Calculated properties

Within PBE+D3(BJ), Cl4CuHg (P-4m2, #115) (remark: doubtful) is found to have a N(E) within ~0.2 eV of EF of 0.334 states/eV per atom and a spin polarization near the Fermi level of -59.98 %.
Ag2InSn (P3m1, #156) was studied in DFT-PBEsol (remark: doubtful), where its N(E) within ~0.2 eV of EF equals 0.369 states/eV per atom.
Within DFT-PBE, a sheet of VSeTe (+1.5% uniaxial strain in its plane, at right angles to a shortest lattice vector) is found to have a N(E) within ~0.2 eV of EF of 0.295 states/eV per atom, a spin polarization near the Fermi level of -19.98 % and a maximum local spin moment of 0.872 μ_B.
Cu2FeSnS4 (I-42m) (+4.5% uniaxial strain along [110], other dimensions held) was studied in DFT (LDA), where its N(E) within ~0.2 eV of EF equals 0.445 states/eV per atom, its spin polarization near the Fermi level equals -37.77 %, its maximum local spin moment equals 2.914 μ_B, its energy difference ΔE with respect to the unstrained lattice equals 13.64 meV per atom and its uniaxial stress (tension positive) equals 5.032 GPa.
MoPtSi4Ti2 (Pm, #6) (+2% biaxial strain in the (001) plane) was studied in DFT-PBEsol (remark: doubtful: the average over energy may be far from the value at the Fermi level itself, and can even change the other way), where its N(E) within ~0.2 eV of EF equals 0.687 states/eV per atom.
A 2D form of Se4SnTa was studied in DFT-PBE, where its N(E) within ~0.2 eV of EF equals 0.418 states/eV per atom.
S2Te2TiW (P-6m2, #187) was studied in PBE+D3(BJ), where its N(E) within ~0.2 eV of EF equals 0.555 states/eV per atom and its maximum local spin moment equals 0.204 μ_B.
Within DFT-PBE, V2W3 (C2/m, #12) (+1.2% uniaxial strain along [001]) is found to have a N(E) within ~0.2 eV of EF of 0.620 states/eV per atom.
Within DFT-r2SCAN, PtSi4Ti3 (Pm, #6) (+3% biaxial strain in the (001) plane) is found to have a N(E) within ~0.2 eV of EF of 0.639 states/eV per atom.
Within DFT-r2SCAN, AgPd3Zn4 (R-3m, #166) is found to have a N(E) within ~0.2 eV of EF of 0.351 states/eV per atom.
CoAg (P3m1) was studied in DFT-PBEsol, where its N(E) within ~0.2 eV of EF equals 0.556 states/eV per atom, its avg. Fermi velocity vF equals 4.948 10⁵ m/s, its spin polarization near the Fermi level equals -46.72 % and its maximum local spin moment equals 1.779 μ_B.
AgCoCu2 (Pmm2, #25) was studied in DFT (LDA), where its N(E) within ~0.2 eV of EF equals 0.890 states/eV per atom, its avg. Fermi velocity vF equals 2.922 10⁵ m/s, its spin polarization near the Fermi level equals -60.80 % and its maximum local spin moment equals 1.438 μ_B.
RuCo2Ni (Pmm2) was studied in DFT-PBE, where its N(E) within ~0.2 eV of EF equals 1.234 states/eV per atom, its avg. Fermi velocity vF equals 2.295 10⁵ m/s, its spin polarization near the Fermi level equals -7.75 %, its maximum local spin moment equals 1.689 μ_B, its Drude plasma energy ħω_p averaged over directions equals 4.699 eV and its direction-averaged ρλ equals 7.211 10⁻¹⁶ Ω m².
Au (Im-3m, #229) was studied in optB88-vdW, where its N(E) within ~0.2 eV of EF equals 0.292 states/eV per atom, its avg. Fermi velocity vF equals 13.79 10⁵ m/s, its c11 equals 133.6 GPa, its c12 equals 142.3 GPa and its c44 equals 51.83 GPa.
Hg2MgO4Zn (Pmmm, #47) (at 16 GPa) was studied in DFT-r2SCAN, where its N(E) within ~0.2 eV of EF equals 0.118 states/eV per atom.
Within DFT-PBE, BaBiMnP (I4/mmm, #139) (-4.5% uniaxial strain along [001]) (remark: not the ground state) is found to have a N(E) within ~0.2 eV of EF of 0.707 states/eV per atom, a spin polarization near the Fermi level of -20.74 %, a maximum local spin moment of 3.387 μ_B, an energy difference ΔE with respect to the unstrained lattice of 10.93 meV per atom and a uniaxial stress (tension positive) of -2.609 GPa.
RbHgCl3 (Pm-3m) (on the lattice of KHgCl3) was studied in DFT-r2SCAN, where its N(E) within ~0.2 eV of EF equals 0.036 states/eV per atom.
cubic Laves phase LaAl2 (Fd-3m) (at 4.5 GPa) was studied in DFT-r2SCAN, where its N(E) within ~0.2 eV of EF equals 0.535 states/eV per atom.
Within DFT-PBE, fluorite-type CoSi2 (Fm-3m, #225) (+0.75% biaxial strain in the (001) plane) is found to have a N(E) within ~0.2 eV of EF of 0.353 states/eV per atom, an avg. Fermi velocity vF of 7.295 10⁵ m/s, an energy difference ΔE with respect to the unstrained lattice of 0.811 meV per atom and an average in-plane stress (tensile positive) of 1.411 GPa.
Zr3Cu (Pm-3m) (-1% uniaxial strain along [111]) was studied in revPBE, where its N(E) within ~0.2 eV of EF equals 1.290 states/eV per atom, its avg. Fermi velocity vF equals 2.753 10⁵ m/s, its energy difference ΔE with respect to the unstrained lattice equals 0.543 meV per atom and its uniaxial stress (tension positive) equals -0.831 GPa.
Within PBEsol+SOC, CGePb2 (P-4m2, #115) is found to have a N(E) within ~0.2 eV of EF of 0.204 states/eV per atom.
Within MS2, CdS2Sn (P4/mmm, #123) is found to have a N(E) within ~0.2 eV of EF of 0.171 states/eV per atom and an avg. Fermi velocity vF of 6.625 10⁵ m/s.
Within DFT (LDA), ZrSnSe4 (C2/m) (+1% uniaxial strain along [001]) (remark: doubtful) is found to have a N(E) within ~0.2 eV of EF of 0.291 states/eV per atom.
Co4TaW (F-43m, #216) (no spin) was studied in PW91, where its N(E) within ~0.2 eV of EF equals 1.726 states/eV per atom.